Computed values

Formula & Symmetry & Case & Theory & Atomic volume [Å³ per atom] \\
\hline
cadmium nickel selenide CdNiSe$_{2}$ & No. 160 & ε$_{biax}$ = -0.8% in the (0001) plane & PET-OMat-S (machine-learned potential) & 24 \\
tantalum niobium silicide Ta$_{5}$Nb$_{5}$Si$_{6}$ & No. 82 & ε$_{biax}$ = +2.4% in the (001) plane & MACE-MPA-0 (machine-learned potential) & 16 \\